Simulation summary

orthorhombic MgLaLuO$_{4}$ (Aem2), pressurized to 6 GPa; SCAN (remark: doubtful); orientationally averaged effective hole mass (harmonic average): 1.801 m_0
rhombohedral ZrTiPd$_{2}$Si$_{2}$ (R3m); PBEsol; orientationally averaged effective hole mass (harmonic average): 0.769 m_0
orthorhombic Ba$_{3}$CaO$_{4}$ (Cmmm); r²SCAN; orientationally averaged effective hole mass (harmonic average): 0.950 m_0
monoclinic C$_{7}$H$_{8}$S (P2$_{1}$), (010)-plane biaxial strain: +3.6%; r²SCAN+D4; orientationally averaged effective hole mass (harmonic average): 5.212 m_0
monoclinic Nb$_{2}$O$_{5}$ (C2/m); r²SCAN (remark: doubtful: a label or description may not fit the structure that was computed); orientationally averaged effective hole mass (harmonic average): 1.207 m_0
rhombohedral Pb$_{7}$SSe$_{4}$Te$_{2}$ (R$\bar{3}$m), +1.6% uniaxial deformation along [11$\bar{2}$0], cell otherwise fixed; r²SCAN (remark: doubtful); orientationally averaged effective hole mass (harmonic average): 0.146 m_0
orthorhombic C$_{2}$N$_{2}$Te$_{3}$ (Pnma); PBEsol+D3(BJ) (remark: doubtful); orientationally averaged effective hole mass (harmonic average): 0.790 m_0
orthorhombic C$_{6}$H$_{13}$ClN$_{2}$ (Cmc2$_{1}$); rev-vdW-DF2 (remark: doubtful); orientationally averaged effective hole mass (harmonic average): 6.618 m_0
BaAu2SiSe4 (I222); optB88-vdW; orientationally averaged effective hole mass (harmonic average): 0.420 m_0
calcite-type FeBO$_{3}$; r²SCAN; orientationally averaged effective hole mass (harmonic average): 1.042 m_0; maximum atom-resolved spin moment: 4.109 μ_B [measured: ordered moment 4.7 μB (for Fe, 77 K)]
trigonal Mg$_{5}$ZnSe$_{3}$Te$_{3}$ (P3m1), (11$\bar{2}$0)-plane biaxial strain: -0.75%; r²SCAN; orientationally averaged effective hole mass (harmonic average): 0.410 m_0; energy difference ΔE with respect to the unstrained lattice: 0.705 meV atom⁻¹; average in-plane stress (σ$_{xx}$ + σ$_{yy}$)/2 (tensile > 0): -0.518 GPa
orthorhombic Cu$_{2}$ScInS$_{4}$ (P222$_{1}$); r²SCAN (remark: doubtful); orientationally averaged effective hole mass (harmonic average): 1.809 m_0